Within LAK, a neutral Mg-on-In antisite (site 1 of 2) in MgIn2HfO6 (space group R3) (40-atom cell) is found to have a net spin magnetization integrated over the cell of 1 μB and a largest local spin magnetic moment μ_spin of 0.110 μB.